{"formula": "ordered Zr₀.₅Ti₀.₅Fe", "sg": "P4/mmm, tetragonal", "case": "Nb-on-Ti substitution (Nb_Ti), site fraction 1/8", "xc": "HSE06", "average DOS within approximately ±0.4 eV of the Fermi level [states/eV per atom]": 0.201}
{"formula": "Zr₂MoSi₆", "sg": "C222, orthorhombic", "case": "neutral Mo-on-Si antisite (Mo_Si) (next to 1 Mo, 5 Si and 4 Zr), supercell size: 36 atoms", "xc": "r2SCAN", "average DOS within approximately ±0.4 eV of the Fermi level [states/eV per atom]": 0.338}
{"formula": "MnFe₃", "sg": "P4/mmm, tetragonal", "xc": "rev-vdW-DF2+SOC", "average DOS within approximately ±0.4 eV of the Fermi level [states/eV per atom]": 1.138, "largest local magnetic moment (spin contribution) [Bohr magnetons]": 2.233, "largest magnitude of the atomic orbital moment μ_L [Bohr magnetons]": 0.050}
{"formula": "Y₂Nb₁₆C₉", "sg": "C2/m, monoclinic", "case": "dopants on nearby sites", "xc": "PBEsol", "average DOS within approximately ±0.4 eV of the Fermi level [states/eV per atom]": 0.574, "energy of the pair relative to the two isolated defects [eV]": -0.155}
{"formula": "ordered ZrTa₀.₅Nb₀.₅N₂", "sg": "P3m1, trigonal", "case": "neutral B in an interstitial position (Bᵢ), supercell size: 32 atoms", "xc": "PBEsol", "average DOS within approximately ±0.4 eV of the Fermi level [states/eV per atom]": 0.307}
{"formula": "D022 VAl₃", "case": "Hf-on-Al substitution (Hf_Al) (site 2 of 2), site fraction 1/27", "xc": "PBEsol", "average DOS within approximately ±0.4 eV of the Fermi level [states/eV per atom]": 0.389}
{"formula": "YFeSi", "sg": "P4/nmm, tetragonal", "xc": "WC", "average DOS within approximately ±0.4 eV of the Fermi level [states/eV per atom]": 0.887}
{"formula": "rhombohedral BaBiO₃", "sg": "R-3, rhombohedral", "case": "Mo-on-Bi substitution (Mo_Bi) (site 2 of 2), site fraction 1/6", "xc": "PBEsol", "average DOS within approximately ±0.4 eV of the Fermi level [states/eV per atom]": 0.126}
{"formula": "MgScPtCu", "sg": "F-43m, cubic", "case": "neutral vacancy on the Cu sublattice (V_Cu), supercell size: 32 atoms", "xc": "r²SCAN+D3(BJ)", "average DOS within approximately ±0.4 eV of the Fermi level [states/eV per atom]": 0.548}
{"formula": "A15 Nb3Pt", "sg": "Pm-3n", "case": "Ni substituting for Pt, 1 in 8", "xc": "SG4", "average DOS within approximately ±0.4 eV of the Fermi level [states/eV per atom]": 1.106}
{"formula": "Ca₂Zn₃In", "sg": "Cm, monoclinic", "case": "Ga-on-In substitution (Ga_In), site fraction 1/4", "xc": "PBEsol", "average DOS within approximately ±0.4 eV of the Fermi level [states/eV per atom]": 0.479}
{"formula": "Sc₂Pd₄ZnIn", "sg": "R-3m, rhombohedral", "case": "Ta-on-Sc substitution (Ta_Sc), site fraction 1/8", "xc": "r2SCAN", "average DOS within approximately ±0.4 eV of the Fermi level [states/eV per atom]": 0.517}
{"formula": "Ta₁₂V", "sg": "R-3m, rhombohedral", "xc": "PBEsol", "average DOS within approximately ±0.4 eV of the Fermi level [states/eV per atom]": 0.883}
{"formula": "NiGeP₃", "sg": "Cc, monoclinic", "xc": "r²SCAN+rVV10", "average DOS within approximately ±0.4 eV of the Fermi level [states/eV per atom]": 0.296}
{"formula": "Sc₂Ni₃Sn₂", "sg": "R3m, rhombohedral", "case": "neutral vacancy on the Ni sublattice (V_Ni) (11-fold site), supercell size: 28 atoms", "xc": "HSE06", "average DOS within approximately ±0.4 eV of the Fermi level [states/eV per atom]": 0.483}
{"formula": "LaZr2NiN4", "sg": "Cmcm", "xc": "SOGGA", "average DOS within approximately ±0.4 eV of the Fermi level [states/eV per atom]": 0.390}